We ran r2SCAN+U on NiCrTeO6 in P-31c and found that its spin polarisation of current is 100 %.
We ran r2SCAN+rVV10 on monoclinic CsInPuSe3 in P21/m and found that its spin polarisation of current is -30 %.
We ran r2SCAN+rVV10 on CePuPBr2 in P3m1 and found that its spin polarisation of current is -67 %.
We ran r2SCAN+rVV10 on tetragonal KAmSe4 in P4/nbm and found that its spin polarisation of current is 12 %.
When trigonal Cm2SiI2 in P-3m1 is calculated with r2SCAN+rVV10, the spin polarisation of current is 100 %.
When rhombohedral Cs4TlCe3Se8 in R-3m is calculated with r2SCAN+rVV10, the spin polarisation of current is -38 %.
We ran r2SCAN+rVV10 on monoclinic K2Cr2TiTe6 in C2/m and found that its spin polarisation of current is 97 %.
When hexagonal PuI2 in P63mc is calculated with r2SCAN+rVV10, the spin polarisation of current is 100 %.
When Sr6Ag3Fe5O10Se4 in C222 is calculated with r2SCAN, the spin polarisation of current is -83 %.
When tetragonal SrRhPF in P4/nmm is calculated with r2SCAN, the spin polarisation of current is 23 %.
We ran r2SCAN+rVV10 on VSe2 in P63/mmc and found that its spin polarisation of current is 76 %.
We ran r2SCAN on tetragonal Sr8Rh3RuO16 in I-4 and found that its spin polarisation of current is -89 %.